Compound	Space group	Case	Method	Remark	Result
gas-phase dissociative ionization e⁻ + SiMe(OH)3 → SiMe(OH)2 + OH⁺ + 2 e⁻	-	-	B2GP-PLYP-D3(BJ)//ωB97X-D3(BJ)	not checked against measurements	thermochemical threshold energy at 0 K 18.69 eV
cubic Mo	Im-3m	substitutional phosphorus	RPBE	not checked against measurements	formation energy relative to that of P's most stable site 0.00 eV